the static χ⁽²⁾, static, by perturbation theory run on In2P2O7 (space group P21/c) finished: maximum static SHG coefficient for parallel polarizations = 0.00 pm/V, powder-averaged static SHG coefficient = 0.00 pm/V